Calculations on the reaction [C4H10O3P]H* + HfCl4 → [C4H10O3P]HfCl3* + HCl at a full inhibitor layer of butylphosphonic acid (bound by BuPO3H2 + OH* → PC4H10O3* + H2O; 3.4 per nm²), less one molecule per cell, on amorphous TiO2 with 4.1 OH per nm² (1.46 nm² cell) with r2SCAN+rVV10 (remark: an unconfirmed saddle; one patch of a glass that a learned potential made; the reference layer relaxed to a lower form) yield a reacting H-Cl distance at the transition state of 1.40 Å, a reacting Hf-O distance at the transition state of 2.19 Å, a reacting O-H distance at the transition state of 1.46 Å and a reacting Hf-Cl distance at the transition state of 2.71 Å.
Calculations on the reaction O-H* + MoO2Cl2 → O-MoO2Cl* + HCl at a full inhibitor layer of butanethiol (bound by BuSH + OH* → C4H9S* + H2O; 3.1 per nm²), less one molecule per cell, on amorphous Ta2O5 with 4.7 OH per nm² (1.27 nm² cell) with r2SCAN+rVV10 (remark: an unconfirmed saddle; one patch of a glass that a learned potential made; the slab has a lower form) yield a reacting H-Cl distance at the transition state of 1.51 Å, a reacting Mo-O distance at the transition state of 2.01 Å, a reacting O-H distance at the transition state of 1.26 Å and a reacting Mo-Cl distance at the transition state of 2.96 Å.
Calculations on the reaction O-H* + MoO2Cl2 → O-MoO2Cl* + HCl at a full inhibitor layer of (diethylamino)trimethylsilane (bound by SiMe3(NEt2) + H* → SiC3H9* + C4H11N; 2.7 per nm²), less one molecule per cell, on amorphous Al2O3 with 7.2 OH/nm² (A = 1.11 nm² per cell) with r2SCAN+rVV10 (remark: one patch of a glass that a learned potential made; the slab has a lower form) yield a reacting H-Cl distance at the transition state of 1.43 Å, a reacting Mo-O distance at the transition state of 1.93 Å, a reacting O-H distance at the transition state of 1.38 Å and a reacting Mo-Cl distance at the transition state of 2.85 Å.
With r2SCAN+rVV10, we obtain for the reaction O-H* + MoO2Cl2 → O-MoO2Cl* + HCl at a full inhibitor layer of butylphosphonic acid (bound by BuPO3H2 + OH* → PC4H10O3* + H2O; 3.3 per nm²) on amorphous HfO2 with 6.7 OH/nm² (A = 1.19 nm² per cell) (remark: one patch of a glass that a learned potential made) a reacting H-Cl distance at the transition state of 1.30 Å, a reacting Mo-O distance at the transition state of 1.96 Å, a reacting O-H distance at the transition state of 1.93 Å and a reacting Mo-Cl distance at the transition state of 3.03 Å.
With r2SCAN+rVV10, we obtain for the reaction O-H* + MoO2Cl2 → O-MoO2Cl* + HCl at a full inhibitor layer of (dimethylamino)trimethylsilane (bound by SiMe3(NMe2) + H* → SiC3H9* + C2H7N; 3.4 per nm²), less one molecule per cell, on Si(100)-(2×1), with one OH and one H on each dimer, and every OH on the same side of the row (1.18 nm² cell) (remark: an unconfirmed saddle) a reacting H-Cl distance at the transition state of 1.40 Å, a reacting Mo-O distance at the transition state of 2.00 Å, a reacting O-H distance at the transition state of 1.48 Å and a reacting Mo-Cl distance at the transition state of 2.68 Å.
Calculations on the reaction O-H* + HfCp2Cl2 → O-Hf(C5H5)2Cl* + HCl (HfCp2Cl2 = dichlorobis(cyclopentadienyl)hafnium) at a full inhibitor layer of (dimethylamino)trimethylsilane (bound by SiMe3(NMe2) + H* → SiC3H9* + C2H7N; 2.8 per nm²), less one molecule per cell, on amorphous SiO2 with 4.1 OH/nm² (A = 1.45 nm² per cell) with r2SCAN+rVV10 (remark: one patch of a glass that a learned potential made; the slab has a lower form) yield a reacting H-Cl distance at the transition state of 1.50 Å, a reacting Hf-O distance at the transition state of 2.20 Å, a reacting O-H distance at the transition state of 1.28 Å and a reacting Hf-Cl distance at the transition state of 3.57 Å.
With r2SCAN+rVV10, we obtain for the reaction O-H* + MoO2Cl2 → O-MoO2Cl* + HCl at a full inhibitor layer of trimethoxy(propyl)silane (bound by Si(nPr)(OMe)3 + H* → SiC5H13O2* + CH4O; 2.3 per nm²), less one molecule per cell, on hydroxylated m-ZrO2(-111) with 4.5 × 10¹⁴ bridging OH/cm² (A = 1.33 nm² per cell) (remark: an unconfirmed saddle) a reacting H-Cl distance at the transition state of 1.87 Å, a reacting Mo-O distance at the transition state of 1.92 Å, a reacting O-H distance at the transition state of 1.02 Å and a reacting Mo-Cl distance at the transition state of 3.15 Å.
Calculations on the reaction [C4H10O3Si]H* + MoCl5 → [C4H10O3Si]MoCl4* + HCl at a full inhibitor layer of butyltrihydroxysilane (bound by Si(nBu)(OH)3 → SiC4H11O3* + ½ H2; 5.4 per nm²), less one molecule per cell, on clean tungsten (110) surface (A = 1.48 nm² per cell) with r2SCAN+rVV10 (remark: an unconfirmed saddle; the reference layer relaxed to a lower form) yield a reacting H-Cl distance at the transition state of 1.31 Å, a reacting Mo-O distance at the transition state of 2.11 Å, a reacting O-H distance at the transition state of 2.03 Å and a reacting Mo-Cl distance at the transition state of 2.55 Å.
Calculations on the reaction O-H* + HfCl4 → O-HfCl3* + HCl at a full inhibitor layer of acetic acid (bound by AcOH + OH* → C2H3O2* + H2O; 5.6 per nm²), less one molecule per cell, on Cu2O(100) with 5.6 bridging OH per nm² (a model of copper's native oxide) (1.43 nm² cell) with r2SCAN+rVV10 (remark: an unconfirmed saddle) yield a reacting H-Cl distance at the transition state of 1.44 Å, a reacting Hf-O distance at the transition state of 2.05 Å, a reacting O-H distance at the transition state of 1.39 Å and a reacting Hf-Cl distance at the transition state of 2.75 Å.
Calculations on the reaction N-H* + HfCl4 → N-HfCl3* + HCl at a full inhibitor layer of HCOOH (bound by HCOOH + NH2* → CHO2* + NH3; 4.3 per nm²) on a-Si3N4 with an areal density of 4.3 per nm² for NH2 and 4.3 per nm² for NH (A = 1.16 nm² per cell) with r2SCAN+rVV10 (remark: one patch of a glass that a learned potential made; the slab has a lower form) yield a reacting H-Cl distance at the transition state of 1.40 Å, a reacting Hf-N distance at the transition state of 2.06 Å, a reacting N-H distance at the transition state of 1.62 Å and a reacting Hf-Cl distance at the transition state of 2.79 Å.